Simulation summary

With DFT (r2SCAN), we obtain for Ga3AsSb2 [P-3m1] (on the lattice of In3AsSb2) a density of electronic states g(E) within roughly 0.2 eV on either side of the Fermi level of 0.580 states/eV per atom.